Calculated properties

Compound	Space group	Case	Theory	Result
SrNi₂As₂O₈	R-3, no. 148	(01-15) surface, terminated by O over 2 O	r2SCAN+U	Δz of surface O (positive away from the slab center) 0.07 Å
In₃TlS₅	C2/m, no. 12	(010) surface, terminated by In3TlS5 over In3TlS5, from the bulk band edges	hybrid DFT (HSE06)	electron affinity (EA) 4.10 eV